First-principles data

| Compound | Case | Functional | Remark | Result |
|---|---|---|---|---|
| gaseous AsH2 | name: arsenic dihydride | binary-encounter-Bethe (BEB) theory on G0W0 levels//ωB97X-D3(BJ) | not checked against measurements | total electron-impact ionization cross section at 10 eV 0.0750 Å²; total electron-impact ionization cross section at 12 eV 0.456 Å²; total electron-impact ionization cross section at 15 eV 1.39 Å²; total electron-impact ionization cross section at 20 eV 2.72 Å²; total electron-impact ionization cross section at 30 eV 4.33 Å²; total electron-impact ionization cross section at 50 eV 5.16 Å² |
| a-InZnO (In:Zn = 1:2) | O atom (bonded to 1 In and 3 Zn at 1.96 to 2.21 Å), no defects, quench #5 | LAK on r²SCAN geometries | such values missed their lab check; a learned potential made the glass | quadrupole coupling C_Q of ¹⁷O -1.80 MHz |